DFT results

Q: What does DFT (LDA) give for trigonal Ba3Fe2PbSe9 (barium iron lead selenide) in P-3m1 (remark: doubtful: it includes the strain energy of another functional's geometry)?
A: The enthalpy of formation is -0.8 eV atom⁻¹.

Q: What does DFT-r2SCAN give for orthorhombic Ru-Cu-Ni compound Ru2CuNi in Pmm2?
A: The enthalpy of formation is 0.2 eV atom⁻¹.

Task: estimate the DFT-r2SCAN result for trigonal Mg2Cd3HgSe6 (magnesium cadmium mercury selenide) in P3m1.
Answer: enthalpy of formation -0.9 eV atom⁻¹

Task: estimate the DFT-PBEsol result for Sc3In3GaN7 in R3m.
Answer: enthalpy of formation -0.8 eV atom⁻¹

Task: estimate the MACE-MPA-0 (machine-learned potential) result for tetragonal Na2LiPO4 in I-42m.
Answer: enthalpy of formation -2.3 eV atom⁻¹

Task: estimate the AM05 result for monoclinic Rh-Cu-Ag compound RhCu2Ag2 in C2/m.
Answer: enthalpy of formation 0.2 eV atom⁻¹

Task: estimate the DFT-PBEsol result for orthorhombic Sr-Cu-Zn compound Sr2Cu2Zn in Immm.
Answer: enthalpy of formation -0.1 eV atom⁻¹

Q: What does TM give for triclinic LiSrCuCl5F in P1 (remark: doubtful: it includes the strain energy of another functional's geometry)?
A: The enthalpy of formation is -1.7 eV atom⁻¹.

Task: estimate the rVV10 result for Zn3Sb6Se2S in Cm (remark: doubtful: it relaxed to a cell whose proportions differ from the given one's by over 8%).
Answer: enthalpy of formation -0.3 eV atom⁻¹

Q: What does optB88-vdW give for hexagonal NbWSe2Te2 in P-6m2?
A: The enthalpy of formation is -0.4 eV atom⁻¹.

Task: estimate the MACE-MPA-0 (machine-learned potential) result for rhombohedral Sr2TlInBr6 (strontium thallium indium bromide) in R3.
Answer: enthalpy of formation -1.7 eV atom⁻¹

Q: What does N12 give for cubic Nb3AlC (niobium aluminum carbide) in Pm-3m?
A: The enthalpy of formation is -0.3 eV atom⁻¹.

Task: estimate the DFT-PBEsol result for tetragonal Ba-Ag-Ga compound BaAg2Ga2 in I4/mmm.
Answer: enthalpy of formation -0.3 eV atom⁻¹

Q: What does DFT-HSE06 give for tetragonal YLuBiO2 (yttrium lutetium bismuth oxide) in I4mm?
A: The enthalpy of formation is -2.8 eV atom⁻¹.

Q: What does DFT (LDA) give for trigonal V-Fe compound V2Fe in P-3m1?
A: The enthalpy of formation is -0.2 eV atom⁻¹.

Task: estimate the DFT-r2SCAN result for La2YCu3O6 in C2/m.
Answer: enthalpy of formation -2.6 eV atom⁻¹